DFT results

Formula; Symmetry; Case; Method; Remark; Calculated band gap [eV]
rhombohedral K₂RbBiF₆; #146; -; DFT-LDA; -; 4.81
tetragonal CsRb₂TeF; #123; -; r²SCAN; -; 2.59
orthorhombic Zr₃As₂O₃; #63; -; B3PW91; -; 1.12
orthorhombic HfAgNiCu; #47; -; PBEsol+DMFT; -; 0.00
orthorhombic ordered TaW₀.₅Mo₀.₅C₂; #38; -; r²SCAN+SOC; -; 0.00
Zn2CdHgSe4; I-42m; -; HSE; -; 1.34
GaAl3N3P; Amm2; -1.5% uniaxial strain along [010], other dimensions held; GGA-PBEsol; -; 0.00
PbHg3S2Te2; R3m; -; HISS; -; 0.00
rhombohedral Ta₂PtGa₃; #166; -; r²SCAN+SOC; -; 0.00
tetragonal AuPO₄; #82; lattice parameters set to AuAsO₄ values; HSE; -; 2.95
hexagonal CuAl₅; #189; -; DFT-LDA; -; 0.00
monoclinic SiSeSF₅; #8; -; HSE06+D3(BJ); -; 0.00
orthorhombic AgAuO₂; #63; lattice parameters set to NaAuO₂ values; GGA-PBEsol; -; 0.00
tetragonal Si₄CGe₃; #115; -; HSE12; doubtful; 0.22
tetragonal SrFe₂S₄; #87; lattice parameters set to BaFe₂S₄ values; HSE03; -; 2.29
trigonal W₂V₄C₅Si; #156; -; HSE; -; 0.00
tetragonal Al₄NP₃; #115; -; ωB97X; -; 6.51
hexagonal La₂Cu₂GeZn; #187; -; vdW-DF; -; 0.00
monoclinic ScGe₂SbSe₅; #8; -; ωB97X; -; 5.20
cubic LiZrPtIn; #216; -1% equibiaxial strain in (001); DD-PBE0; -; 1.32
O1-NiO2; P-3m1; -; DFT-LDA; -; 0.66
In3Al2P3Sb2; R3m; on the lattice of In3Al2P3As2; HSE; -; 0.47
ZrTiAg2Cu2In2; P-4m2; -; HSE; -; 0.00
monoclinic AlNbO₄; -; -; DD-PBE0; -; 5.94
Hf3Se2; I4/mmm; +1.5% uniaxial strain along [110]; r²SCAN-L; -; 0.00
tetragonal TlHSe; #107; lattice parameters set to CsHSe values; r²SCAN+rVV10; -; 2.05
monoclinic ordered Al₀.₅Ga₁.₅SSe₂; #8; -; r²SCAN; -; 2.36
tetragonal AuNi₂Zn; #119; -; HSE; -; 0.00
Sr2BaBN3; P4/mmm; -; HSE; -; 0.91
cubic Cu₃As; #221; -; GGA-PBEsol; -; 0.68
cubic ZrV₄W; #216; under an applied pressure of 3 GPa; r²SCAN; -; 0.00
tetragonal ordered Cd₀.₅Hg₀.₂₅Zn₀.₂₅Se; #115; -; GAM; -; 0.15